Calculated properties

- melt-quenched amorphous InGaZnO$_{4}$ (quench rate 270 K/ps), O atom (bonded to 1 In, 1 Ga and 1 Zn at 1.84 to 2.11 Å), defect-free, quenched sample 1: HSE06 on r²SCAN geometries (remark: such values missed their lab check; a learned potential made the glass) ¹⁷O quadrupolar coupling constant C_Q -4.48 MHz
- amorphous 1:1:2 indium-gallium-zinc oxide, O atom (bonded to 2 Ga and 2 Zn; 3.34 Å from the defect) at interstitial H (charge -1; as H on metal; nearest metals Zn at 1.7 Å, In at 1.9 Å, Zn at 2.3 Å, Zn at 2.9 Å and Ga at 3.1 Å): LAK on r²SCAN geometries (remark: such values missed their lab check; a learned potential made the glass; usually not the lowest form at this charge; includes a lasting rearrangement of the glass) ¹⁷O quadrupolar coupling constant C_Q 2.47 MHz
- amorphous ternary oxide containing gallium and zinc in a mole ratio of 2 to 1, O atom (bonded to 3 Ga; 3.89 Å from the defect) at interstitial H (charge -1; as a hydroxyl; nearest metals Ga at 2.5 Å, Ga at 2.5 Å, Zn at 2.9 Å, Ga at 3.0 Å and Ga at 3.2 Å): HSE06 on r²SCAN geometries (remark: such values missed their lab check; a learned potential made the glass; metals trap two of the electrons, and in HSE06 such forms are almost never as stable as charge +1; includes a lasting rearrangement of the glass) ¹⁷O quadrupolar coupling constant C_Q 5.07 MHz
- amorphous 1:3:2 indium-gallium-zinc oxide, O atom (bonded to 1 Ga and 3 Zn; 3.93 Å from the defect) at interstitial H (charge -1; as H on metal; nearest metals Ga at 1.5 Å, Zn at 2.6 Å, Ga at 3.0 Å, Ga at 3.0 Å and Ga at 3.1 Å): LAK on r²SCAN geometries (remark: such values missed their lab check; a learned potential made the glass; usually not the lowest form at this charge) ¹⁷O quadrupolar coupling constant C_Q 2.54 MHz